First-principles data

DFT-r2SCAN run on Pd4AuS (space group C2/c) finished: L* value = 79, color coordinate a* = -1, b* coordinate in CIELAB colour space = 4, CIELAB chroma = 4